Simulation summary

Compound  Space group  Theory  Average volume per atom [Å3/atom]
TaLiSe₂  P6̄m2  DFT (LDA)  17.6
Pb₅SSe₃Te  R3m  PET-OMat-S (machine-learned potential)  30.4